DFT results

PbI2, sheet, under an in-plane biaxial strain of +1% by PBEsol (remark: without LO-TO splitting) => maximum zone-center phonon frequency (no LO-TO splitting) 121 cm⁻¹
WSSe, sheet, under an in-plane biaxial strain of -1.2% by PBE (remark: without LO-TO splitting) => maximum zone-center phonon frequency (no LO-TO splitting) 416 cm⁻¹
LaNaOS in P4/nmm, no. 129 by PBEsol (remark: without LO-TO splitting) => maximum zone-center phonon frequency (no LO-TO splitting) 478 cm⁻¹
HfGeO4 in P-4m2, no. 115 by SevenNet-0 (machine-learned potential) (remark: without LO-TO splitting) => maximum zone-center phonon frequency (no LO-TO splitting) 703 cm⁻¹